First-principles data

At the r²SCAN+rVV10 with HSE06 band edges level, a distorted antiperovskite Ca3AsN(100)/tetragonal BaTiO3(110) stack shows a valence band lineup (Ca3AsN measured from BaTiO3) of 3.06 eV and a conduction band lineup (Ca3AsN measured from BaTiO3) of 1.40 eV. According to r²SCAN with HSE06 band edges, a ZrMo2/H-terminated diamond(001) Schottky contact (remark: this method failed its lab check) has a Schottky barrier to the conduction band of 3.87 eV and a Schottky barrier to the valence band of 1.43 eV.